formula  space group  functional  E_form [eV/atom]
Al3Tl2P3S3  Pm, monoclinic  r2SCAN+SOC  -0.56
GaAlSb2  I-42d, tetragonal  r2SCAN  -0.24